With DFT (r2SCAN), we obtain for VNiGa in I4mm a density of states within about 0.2 eV of the Fermi energy of 0.659 states/eV per atom and a ⟨v$_F$⟩ of 2.883 10⁵ m/s.

Calculations on MnAu$_3$Al$_2$ in C2/m with DFT (r2SCAN) (remark: not the ground state) yield a density of states within about 0.4 eV of the Fermi energy of 0.311 states/eV per atom, a spin polarisation in the vicinity of the Fermi level of -24.49 % and a largest atomic spin magnetic moment of 4.038 μ_B.

With DFT-LDA, we obtain for an aluminum-for-gallium substitution (site 4 of 5) in InGa$_5$PAs$_5$ in Pm (on 1 of 10 sublattice sites) (remark: doubtful: it includes the strain energy of another functional's geometry) a ΔE$_{sub}$ of -0.31 eV.

With hybrid DFT (HSE06), we obtain for Ba$_2$PdAg$_3$Ga$_4$ in P$\bar{4}$m2 a volume per atom of 23.5 Å³/atom.

With DFT (PBEsol), we obtain for neutral iron on the silicon site (site 2 of 4) in La$_2$RuFeSi$_4$ in Amm2 (supercell of 32 atoms) a density of states within about 0.4 eV of the Fermi energy of 0.645 states/eV per atom, a spin polarisation in the vicinity of the Fermi level of -6.19 %, a M$_{tot}$ per cell of 4.263 μ_B and a largest atomic spin magnetic moment of 2.011 μ_B.

Calculations on the BeZnSe$_2$(110) surface in Pmn2$_1$ (10.2 Å thin film) with HLE17 yield an ionization potential of 6.47 eV.

With optB88-vdW, we obtain for an yttrium-for-lanthanum substitution in La$_2$Rh$_4$AgSb$_3$ in P$\bar{4}$m2 (on 1 of 8 sublattice sites) a density of states within about 0.4 eV of the Fermi energy of 0.619 states/eV per atom.

Calculations on Na substituting for Si in CsCl-type RuSi in Pm-3m (1 in 16) with HSE12s (remark: doubtful) yield a density of states within about 0.4 eV of the Fermi energy of 0.155 states/eV per atom.

Calculations on the FeCoZn(110) surface in I4mm (10.1 Å thin film) with hybrid DFT (HSE06) yield a magnetic moment of 1.54 μB per atom.

With hybrid DFT (HSE06), we obtain for BaCd$_2$ in Imma a calculated energy gap of 0.00 eV.

Calculations on neutral molybdenum on the cobalt site (site 3 of 4) in TaNb$_2$MoCo$_{12}$ in I4mm (32-atom supercell, elemental reference states) with DFT (PBEsol) yield a ΔE$_f$ of 1.18 eV.

Calculations on ScTi$_2$PtN in I4/mcm with hybrid DFT (HSE06) yield a density of states within about 0.2 eV of the Fermi energy of 0.216 states/eV per atom.